Computed values

When ytterbium (Fm-3m) is calculated with r²SCAN, the density of states at the Fermi energy is 0.75 per eV per atom.